DFT results

With RPBE on rescaled r²SCAN geometries (VASP), we obtain for Ta on Al's site at the coherent twin boundary on (111) in Al3Sc (Pm-3m) (a mirror twin) (remark: not checked against measurements) a segregation energy at the site closest to the fault plane (negative = bound) of -0.019 eV and a segregation energy at the lowest-energy site near the fault (negative = bound) of -0.059 eV.